Calculated properties

## initially clean β-Si3N4(10-10) surface with 2 N replaced by 3 O at each of 6.0 sites per nm², 1.32 nm² cell
RPBE//r²SCAN+rVV10 results
remark: the slab may be too thin
surface-modification-induced change in vacuum level relative to the electrostatic potential at the slab center: -0.55 eV

## hydroxylated α-Al2O3(0001) slab carrying 15.3 bridging OH groups per square nanometer of surface, Si atom (bonded to 2 H and 2 Cl, and to O of the surface) of intact adsorbed SiH2Cl2, coverage 0.73 per nm²
r²SCAN on r²SCAN+rVV10 geometries results
remark: a bond of the surface opens
ground-state q_Bader(Si): 2.80 e
QTAIM charge of Si in the presence of the core hole, including the hole's charge: 2.13 e
ΔN_Bader of the adsorbate (core-hole state minus ground state, overestimates charge transfer): 0.26

## Mo(110) + 3.6 I nm⁻² (terrace), etch step *MoI + *I → MoI2(g) (the Mo is an adatom, and takes I from the terrace), 1.12 nm² cell
rev-vdW-DF2//r²SCAN+rVV10 results
remark: not checked against measurements; other bonds change too; the open-shell product is less sure
E_a,overall (largest rise from any state to a later one, incl. desorption): 6.48 eV

## bare wurtzite ZnO(10-10), ordered monolayer of the phosphonic acid C18H39O3P (R-PO(OH)2 → RPO3H* + H*, R = octadecyl, H* on a surface anion)
optB88-vdW on rev-vdW-DF2 geometries results
remark: not checked against measurements; a small difference, which magnifies errors; at one density or more, a proton has passed between the heads, so the equation gives their average form
ΔE_rxn per additional molecule for a coverage change from 2.98 to 3.98 nm⁻² (exothermic if negative): -4.5 eV

## titanium disilicide (TiSi2) (space group Fddd), (111) cleavage, C54 structure, axes b < a < c, cut between atomic planes 0.28 Å apart, with Si outermost on both sides
r²SCAN+rVV10 on r²SCAN geometries results
remark: not checked against measurements
work of cleavage into two relaxed (1×1) surfaces: 3.74 J/m²

## amorphous SiO2 with 4.1 OH/nm², reaction O-H* + Ru(tmm)(CO)3 → O-Ru(CO)3(tmm·H)* (Ru(tmm)(CO)3 = tricarbonyl(trimethylenemethane)ruthenium) at a full inhibitor layer of butyltrihydroxysilane (bound by Si(nBu)(OH)3 + H* → SiC4H11O2* + H2O; 2.8 per nm²), less one molecule per cell,, 1.45 nm² cell, gas at 10 Pa
transition-state theory on optB88-vdW//r²SCAN+rVV10 results
remark: not checked against measurements; one patch of a glass that a learned potential made; the product can fall back, so it assumes a further step that takes 1 s; the slab has a lower form; with estimated vibrations
log10(net TOF / s⁻¹) at 150 °C, without competing reactions: -4.7
log10(net TOF / s⁻¹) at 250 °C, without competing reactions: -6.6
log10(net TOF / s⁻¹) at 350 °C, without competing reactions: -7.8

## amorphous InGaZnO4 (cooled at 270 K/ps), In atom (bonded to 5 O; 3.21 Å from the defect) at interstitial H (charge +1; as a hydroxyl; nearest metals Zn at 2.3 Å, Zn at 2.4 Å, Ga at 2.5 Å, Ga at 2.8 Å and In at 3.2 Å)
LAK on r²SCAN geometries results
remark: such values missed their lab check, which had only other elements; a learned potential made the glass
¹¹⁵In NMR quadrupolar coupling parameter C_Q: 360 MHz

## bare Ru(0001) slab, F atom (bonded to W; F-W 1.86 Å) of intact adsorbed WF6, coverage 0.99 per nm²
RPBE ΔSCF on r²SCAN+rVV10 geometries results
remark: its lab check passed, but had no case like this
fluorine 1s electron binding energy below the Fermi level after calibration against a single experimental peak: 683.89 eV

## HfCp2Me2 adsorbed on bare β-Mo2N(001), coverage 0.69 per nm², intact
rev-vdW-DF2 results
remark: the same calculation in r2SCAN+rVV10 missed its lab check; partly dissociated, with a bond stretched by over 18%; the surface is metastable, as it has a lower form
ΔE_ads (negative means binding): -2.24 eV

## MoSi2 (space group I4/mmm), free-standing 0.82 nm diameter [110] nanowire, 18 atoms per repeat, as Mo6Si12
PBEsol on rescaled r²SCAN geometries results
remark: functionals differ widely on its moments; its moments gain little, and may vanish with more k-points
largest atomic moment, m_max: 0.00 μB

## scission of SiFCH3* into SiCH3* and F* on the (011) face of IrSi terminated by Si (axes b < a < c)
r²SCAN+rVV10//rev-vdW-DF2 results
remark: not checked against measurements
surface reaction energy ΔE, each adsorbate in its own cell: 0.06 eV

## GaAs (001) (clean, c(4x4) beta reconstruction), reaction Si2H6(g) → SiH3* + SiH3* (dissociative adsorption) at the two atoms of one dimer (bare As and bare As), the dimer is the middle one of its block, 1.28 nm² cell
r²SCAN+rVV10 results
remark: this method missed its lab check on barriers; other bonds change too
reverse barrier height E_b,rev: 0.93 eV